AlInP2(100) [zincblende (110)]/ZnSnAs2(110) heterojunction
functional: HSE
remark: not checked against measurements
VBO (film relative to the substrate): -0.82 eV
CBO (film relative to the substrate): 0.71 eV